Calculated properties

Ti3AgN (space group P63/mmc) by PBEsol (remark: without LO-TO splitting) -> highest Γ-point phonon frequency 796 cm-1
Nb$_3$WO$_8$ (niobium tungsten oxide) (space group Pm-3m, no. 221), uniaxially strained by +1.6% along [111] by HSE06 (remark: without LO-TO splitting) -> highest Γ-point phonon frequency 629 cm-1
Hf$_2$SnS$_3$Se$_3$ (space group P3m1, no. 156), (0001) biaxial strain, ε = +1.5% by rVV10 (remark: without LO-TO splitting) -> highest Γ-point phonon frequency 315 cm-1
Ag$_3$TiF$_7$ (silver titanium fluoride) (space group R3m, no. 160) by r2SCAN (remark: without LO-TO splitting) -> highest Γ-point phonon frequency 548 cm-1
half-Heusler CuMgBi by HSE06 (remark: without LO-TO splitting) -> highest Γ-point phonon frequency 184 cm-1
NaAlSe$_2$ (sodium aluminum selenide) (space group C2/c, no. 15), (001) biaxial strain, ε = +1.6% by HSE06 (remark: without LO-TO splitting) -> highest Γ-point phonon frequency 430 cm-1
NiSnO2 (space group P63/mmc) by HISS (remark: not the ground state; without LO-TO splitting) -> highest Γ-point phonon frequency 735 cm-1
BaSrCdAs$_2$ (barium strontium cadmium arsenide) (space group Cmc2$_1$, no. 36), (001) biaxial strain, ε = -3% by PBEsol (remark: without LO-TO splitting) -> highest Γ-point phonon frequency 197 cm-1